Formula & Symmetry & System & Functional & Remark & Result \\
\hline
protonolysis reaction MoCl₄(g) + H₂O₂(g) → Mo(OOH)Cl₃(g) + HCl(g) & - & - & transition-state theory with Eckart tunneling on r²SCAN-D4//ωB97X-D3(BJ) & the same calculation in ωB97M-V missed its lab check on rates & log₁₀ of the second-order rate constant (cm³ molecule⁻¹ s⁻¹) in the infinite-pressure limit at 100 °C -13.1; log₁₀ of the second-order rate constant (cm³ molecule⁻¹ s⁻¹) in the infinite-pressure limit at 200 °C -13.2; log₁₀ of the second-order rate constant (cm³ molecule⁻¹ s⁻¹) in the infinite-pressure limit at 300 °C -13.3; log₁₀ of the second-order rate constant (cm³ molecule⁻¹ s⁻¹) in the infinite-pressure limit at 400 °C -13.3 \\
amorphous InGaO_x (In/Ga = 1/1) & - & Ga atom (bonded to 6 O; 3.48 Å from the defect) at interstitial H (charge -1; as H on metal; nearest metals In at 1.8 Å, In at 2.1 Å, In at 3.1 Å, Ga at 3.3 Å and Ga at 3.3 Å) & DFT-r2SCAN & such values missed their lab check; a learned potential made the glass; usually not the lowest form at this charge; includes a lasting rearrangement of the glass & C_Q (e²qQ/h) of ⁷¹Ga -16.3 MHz; quadrupolar asymmetry parameter ηQ 0.14 \\
a-GeSe₂ & - & one CO2 molecule, at one cell's bottleneck, centred 2.42 Å from the nearest atom of the undisturbed glass, closest contact O to Se 2.83 Å & PBE0-D3(BJ) on r²SCAN+rVV10 geometries & not checked against measurements; a learned potential made the glass & gas permeation barrier, taken as the maximum insertion energy along the easiest path through the glass with respect to the free gas 0.70 eV; Ea for diffusion (highest transition state on the easiest route through the glass vs. the most stable site) 0.98 eV \\
β-Si₃N₄(0001) with NH₂ and NH coverages of 6.0 and 6.0 nm⁻² & - & band of the antisymmetric Mo-F stretch of F bonded to Mo (mixed with the torsion of NH2 bonded to Si; one mode per cell) at the reacting site after the step N-MoF5* + NH3 → N-MoF4(NH2)* + HF (earlier: MoF6 binds at N-H and loses F as HF; one surface proton had also moved), 1.5 nm² cell & DFT-PBEsol & such values missed their lab check in r2SCAN+rVV10; the product may have lower forms; less sure, as it couples to atoms that were held & harmonic frequency ω 462 cm⁻¹ \\
amorphous HfO2 with 6.7 F per nm² & - & B atom (bonded to 3 Cl, and to O of the surface) of intact adsorbed BCl3, coverage 0.84 per nm² & r²SCAN on r²SCAN+rVV10 geometries & one small patch, and a learned potential made the glass; the surface is metastable, as it has a lower form & initial-state Bader charge of B (no core hole) 2.13 e; Bader charge on B in the core-hole state, including the charge of the hole 0.97 e; number of electrons gained by the adsorbate on core-hole formation from Bader analysis, which overestimates the charge transfer 0.48 \\
Al(N(CH3)2)2(acac) adsorbed on Al/Ru-terminated RuAl(110) & - & acac: acetylacetonate & optB88-vdW//rev-vdW-DF2 & the same calculation in rev-vdW-DF2 missed its lab check & ΔE_ads (negative for stable adsorption) -2.88 eV; ΔE_form, energy zero set by solid Al and CH₄, H₂O, NH₃ and H₂ gases 3.45 eV \\
interstitial Zn near the interface of amorphous Al2O3 on amorphous InGa3Zn2O8 & - & 1.6 Å into the amorphous Al2O3 from interface 2, bonded to 4 O at charge +2 & DFT-r2SCAN & one site in one model; shallow levels aren't counted & stable defect charge from VBM to CBM of amorphous InGa₃Zn₂O₈ 2 e \\
otherwise passivated Si(001)-(2×1):Cl surface & - & reaction Si3H8(g) → Si3H7* + H* (dissociative adsorption) at the two atoms of one dimer (bare Si and bare Si), 2.36 nm² cell & transition-state theory on HSE06-D3(BJ)//r²SCAN+rVV10 & r2SCAN+rVV10 missed its lab check on barriers & log10(kf/s⁻¹) at 800 °C starting from the adsorbed pre-reaction complex 11.2; log10(kf/s⁻¹) at 1000 °C starting from the adsorbed pre-reaction complex 11.3 \\
aqueous conversion of [Co(HSO4)(H2O)5]²⁺ (octahedral, singlet, ligand bound by 1 sulfuryl O, protonated at sulfuryl O) to [Co(HSO4)(H2O)5]²⁺ (octahedral, quintet, ligand bound by 1 sulfuryl O, protonated at sulfuryl O) & - & ligand, in any protonation state: sulfate & PBE0-D3(BJ)/SMD//B3LYP-D4 with no outer waters & not checked against measurements & standard Gibbs energy change (ΔG°, 25 °C) 7.6 kJ/mol \\
gaseous InH(OH2) & - & name: aquahydridoindium & binary-encounter-Bethe (BEB) theory on G0W0 levels//ωB97X-D3(BJ) & not checked against measurements & total ionisation cross section σ_ion for 8 eV electrons 0.131 Å²; total ionisation cross section σ_ion for 10 eV electrons 0.863 Å²; total ionisation cross section σ_ion for 12 eV electrons 1.53 Å²; total ionisation cross section σ_ion for 15 eV electrons 2.58 Å²; total ionisation cross section σ_ion for 20 eV electrons 4.08 Å²; total ionisation cross section σ_ion for 30 eV electrons 6.07 Å² \\
Ni-site P in amorphous Ni₅₀Zr₅₀ & - & mean over sites & DFT-r2SCAN & not checked against measurements; a learned potential made the glass; only 2 sites gave a value; sites were chosen for an easy hop of the host's atom & binding energy with an adjacent nickel vacancy, positive when binding is favorable 0.19 eV; activation barrier for a jump into an adjacent vacant Ni site 1.12 eV \\
diffusion of the pair of substitutional O and a vacancy on N sites along the (11-22) twin boundary in WC-type TaN & - & - & DFT-r2SCAN & not checked against measurements & ΔE_seg (reference: same defect in bulk TaN, negative = segregation favored) -2.52 eV \\
freestanding (001)-oriented monoclinic Hf₀.₅Zr₀.₅O₂ (P21/c) thin film with a thickness of 6 cation layers & - & Hf and Zr in alternate planes, 2×1 cell, bare, doped with 2 Lu for Hf and 1 O vacancy per 53 Å² cell, dopants in the second cation layer at the face with the lower vacuum level before doping & one-shot HSE06 on r²SCAN+rVV10 orbitals and geometries & not checked against measurements & ΔE_sol for host + bixbyite Lu₂O₃ → Lu-doped host + monoclinic HfO₂ 0.459 eV per Lu \\
sapphire (Al₂O₃) & - & (Zr_Al + Cl_O) complex, charge +1, spin 1/2, about C1 symmetry, nucleus: Al with 5 O at 1.77 to 2.03 Å and 1 Cl at 2.13 Å, 4.09 Å from the atom with the most spin & PBEsol on HSE06 geometries & the sign means little, as η is near 1 & ²⁷Al quadrupolar coupling constant -5.77 MHz \\
Pt & Fm-3m & Ru on Pt's site at the 1/2⟨110⟩ 60° dislocation, Burgers vector 1/2⟨110⟩, line along ⟨110⟩, glide plane (111), one defect per 8.3 Å of line & DFT-PBEsol & - & shortest bond length of Ru at the dislocation core 2.68 Å; Löwdin charge on Ru at the dislocation core 0.12 e; core-centre distance of the minimum-energy site 5.3 Å; excess Voronoi cell volume at its preferred segregation site in the solute-free core -1.1 % \\
Rh(hfac)(CO)₂* → Rh(hfac)(CO)* + CO* on Rh(111) at 7.6 O per nm² precoverage & - & 1.57 nm² cell, hfac: hexafluoroacetylacetonate & RPBE//rev-vdW-DF2 & the layer rearranges into a higher form than its reference, and a lower one may exist; the layer has a lower arrangement that the search missed; the search may have missed a lower arrangement of the layer; the reactant is unbound in this method, so this means little & activation energy from the adsorbed reactant 0.63 eV \\
RuO₂ & No. 136 & N bound to the O vacancy, N next to 3 Ru, including the vacancy's formation, N taken from NH3 with release of H2, removed O referred to the pure element & DFT-r2SCAN & not checked against measurements; run without spin, though r2SCAN would give the crystal moments & solution energy E_sol excluding zero-point energy 3.48 eV; zero-point-corrected energy of solution ΔE_sol 3.06 eV \\
amorphous In-Ga-Zn oxide (In:Ga:Zn = 2:3:1) & - & In atom (with a share of the trapped electrons; neighbours O at 2.12, 2.25, 2.26 and 2.37 Å; nearest metal Ga at 2.51 Å; 3.59 Å from the defect) at interstitial H (charge -1; as a hydroxyl; nearest metals Zn at 2.3 Å, Zn at 2.4 Å, In at 2.6 Å, Ga at 2.6 Å and Ga at 2.7 Å) & DFT-r2SCAN & not checked against measurements; a learned potential made the glass; metals trap two of the electrons, and in HSE06 such forms are almost never as stable as charge +1; includes a lasting rearrangement of the glass; without the cell's charged background, about 0.2 eV higher per unit of positive charge; with the core hole its sign may differ & In 1s XPS binding energy shift (initial-state approximation) referenced to the mean of all In sites in the defect-free film 0.09 eV; initial-state In 1s core-level binding energy shift relative to the same atom in the defect-free structure 0.39 eV \\
amorphous In-Zn oxide (In:Zn = 1:2) & - & O atom (bonded to 3 Zn at 1.86 to 1.90 Å), defect-free, quenched sample 6 & LAK on r²SCAN geometries & such values missed their lab check; a learned potential made the glass; the sign means little, as η is near 1 & ¹⁷O quadrupole coupling constant (C_Q) -2.77 MHz \\
cubic In₂O₃ & - & (Oᵢ + Hᵢ) complex, net spin 0 μB at charge +1 and 1 μB at charge 0, in a metastable form at charge +1 & DD-r²SCAN & a lower electronic state was found; one charge is never the lowest (negative U); such values missed their lab check & reorganisation energy λ for q = +1, starting at the q = 0 equilibrium geometry 2.78 eV \\
β-ZrF₄(1̄11) slab & - & reaction ZrI2* + F* + HI(g) → ZrI3* + HF(g) at a top Zr atom (originally bonded to 6 F), 1.80 nm² cell & rev-vdW-DF2//r²SCAN+rVV10 & not checked against measurements & reaction energy of the ligand uptake step 0.60 eV \\
amorphous InZnO_x (In/Zn = 5/1) & - & O atom (neighbours In at 2.16 Å (which has 5 O), In at 2.21 Å (6 O), In at 2.27 Å (6 O), In at 2.29 Å (6 O)), defect-free, quenched sample 4, 1 eV broadening, energy scale calibrated to ZnO's measured peak & LAK with a full core hole on r²SCAN geometries & such values missed their lab check; a learned potential made the glass & E_onset (O K-edge, σ = 0.25 Mb) 531.47 eV; centre of gravity of the oxygen K-edge X-ray absorption spectrum over 528–548 eV 537.98 eV; O K-edge NEXAFS peak position (1st of 2) 533.5 eV; hν at the 2nd of 2 O K-edge absorption maxima 537.4 eV \\
P21/c HfO₂ with 6.25% of the cations replaced by Gd, charge-balanced by O vacancies at 1.56% site concentration & - & clamped to the polar phase's (001) plane at -2% biaxial strain, in its own lowest orientation, one quasi-random Hf30Gd2O63 cell & DFT (LDA) & not checked against measurements & energy relative to the polar orthorhombic Pca2_1 film -16.3 meV per formula unit \\
capacitor at V = 0 (film: wurtzite Al₀.₆₇Sc₀.₃₃N (0001), both electrodes: TiN (111) with Ti termination) & - & 8 cation planes thick, ordered alloy with zigzag chains of the rarer cation, rock-salt TiN strained to fit the film, abrupt single-domain model, with W in place of the metal of the electrode's first plane at its top interface & TASK on r²SCAN+rVV10 geometries & not checked against measurements; the electrode is strained by up to 5.6%; an electrode reconstructed; such voltages were far off in lab checks, mostly with the wrong sign & built-in voltage (ΦBn,top − ΦBn,bottom)/q at D = 0 -0.07 V \\
the gas-phase dissociative ionization e⁻ + CrO2(OH)(OiPr) → CrO(OH)(OiPr)⁺ + O + 2 e⁻ & - & - & PBE0-D3(BJ)//ωB97X-D3(BJ) & not checked against measurements; the double hybrid and the other functionals disagree & 0 K thermochemical threshold energy 12.71 eV \\
sinoite (Si₂N₂O) & - & Ni_Si, charge +1, spin 5/2, about C1 symmetry, nucleus: Si with 1 O at 1.61 Å and 3 N at 1.71 to 1.74 Å, 3.09 Å from the atom with the most spin, mean of 2 alike & DFT-HSE06 & - & integrated spin magnetization in the atom's Voronoi volume 0.005 electrons; net s-electron spin within the atom's projector augmented-wave sphere -0.003 electrons; PAW-sphere p spin population of the atom -0.005 electrons; d-projected spin magnetization within the atom's PAW sphere 0.006 electrons \\
Ir & No. 225 & (111) cleavage with Cu replacing Ir atoms at the fracture plane, 3.91 Cu per nm² or 1 per 4 primitive cells of the plane, neutral cell, cut between atomic planes 2.22 Å apart & DFT-r2SCAN & not checked against measurements & Griffith work of fracture after relaxation (both fracture surfaces together) 4.93 J/m2 \\
Ge_1 on Zn(0001) & - & - & RPBE & not checked against measurements & E_ads (vs. isolated atom, negative = bound) -2.392 eV \\
reaction Ti(CH3)2Cp2* → Ti(cyclo[CCHCHCHCH])(CH3)2(Cp)* + H* on Si-terminated C54-TiSi2(111) precovered with 8.8 Cl per nm² & - & 1.82 nm² cell & optB88-vdW//rev-vdW-DF2 & the same calculation in rev-vdW-DF2 missed its lab check on clean surfaces' barriers; the barrier may be far too high, as the path may not begin at the reactant's lowest pose; the surface itself rearranges; counts from the reactant's rearranged layer; the top may be too high, as its layer is in a higher form than the reactant's; may include a further rebuilding of the surface & apparent activation barrier, referenced to the gas-phase reactant 1.90 eV \\
second intermediate in the aqueous cleavage of the Si-H bond of SiH(SiH3)F-H (a cluster model of silicon) by OH⁻ & - & 3 further explicit waters, etchant at 1 mol/L, associative path; at this point: with the bond broken and a new group on the center & ωB97M-V/SMD//B3LYP-D4 & - & net atomic charge of the silicon centre from intrinsic atomic orbitals 1.27 e; intrinsic atomic orbital (IAO) charge of the departing hydrogen -0.49 e; WBI of the newly formed Si–O bond 0.87 \\
the gas-phase ion-pair formation e⁻ + InCl2(NMe2) → InCl2⁻ + NMe2⁺ (rearranged) + e⁻ & - & - & r²SCAN-D4//ωB97X-D3(BJ) & not checked against measurements & 0 K thermochemical threshold energy 4.87 eV \\
gas-phase ligand exchange CoCl2 + Al(N(CH3)2)3 → Co(N(CH3)2)Cl + Al(N(CH3)2)2Cl & - & - & ωB97M-V//ωB97X-D3(BJ) & not checked against measurements; the saddle lies below the separated products; part of the path wasn't followed, so the barrier may be higher & transition-state enthalpy at 298 K (relative to the separated reactants, quartet path) -102.0 kJ/mol \\